Simulation summary

formula; space group; case; theory; remark; result
SnHgCs2Te4; I-42m, tetragonal; -; r²SCAN; -; hole conductivity effective mass (directional harmonic mean) 0.598 m_e
TiInTlF6; Cm, monoclinic; neutral F-site vacancy (site 3 of 4), relative to the pure elements, supercell of 36 atoms; r2SCAN+rVV10; doubtful: it includes the strain energy of another functional's geometry; formation energy 5.16 eV
Nb4Pt; Fmmm; (100) surface, 6.9 Å film; r²SCAN; -; work function φ 3.75 eV
ZrCo3Si2; P6/mmm; Sn substituting for Si, 1 in 12; r2SCAN+SOC; -; density of states within about 0.4 eV of the Fermi energy 0.575 states/eV per atom
Ra2PbTeO6; Fm-3m; -; r²SCAN; -; lattice parameter a 8.753 angstrom
HgGeS(11-20) surface; P3m1, trigonal; 5.3 Å thin film; HSE06; -; valence band maximum below the vacuum level 5.71 eV
Ti2ZrSiO8(1 0 0) surface; Cmmm, orthorhombic; 9.5 Å thin film; HSE06; -; calculated energy gap 3.08 eV
γ′-AlPt3; -; Ti substituting for Pt, x_Ti = 8.33%; GGA-PBEsol; -; density of states within about 0.4 eV of the Fermi energy 0.386 states/eV per atom
VPt3S4Se4; Pm; -; r2SCAN+D3(BJ); -; calculated energy gap 0.15 eV
AuTa; -; (101)-oriented film, ~12 Å slab cut parallel to {111} of the cubic parent structure, with Nb occupying the outermost Ta sites; HISS; -; calculated energy gap 0.00 eV
Cr2Al3; P4132; -; rev-vdW-DF2; -; calculated energy gap 0.00 eV
MnFr3O4; Imm2, orthorhombic; -; PBE0-1/3; -; highest spin moment of any atom 1.718 μB
RuMn4W; F-43m, cubic; -; MS1; doubtful: the average over energy may be far from the value at the Fermi level itself, and can even change the other way; density of states within about 0.4 eV of the Fermi energy 1.089 states/eV per atom
InCo2Y2; P4/mbm, tetragonal; -; LDA; doubtful; net magnetization 0.08 μB per atom
β-ZrSi; Cmcm; Ti substituting for Zr, 1 in 12; HSE06; -; energy of substitution 0.68 eV
Ga2AgLiS4; I-4, tetragonal; neutral Ga-site vacancy (site 2 of 2), relative to the pure elements, supercell of 32 atoms; GGA-PBEsol; doubtful; formation energy 5.04 eV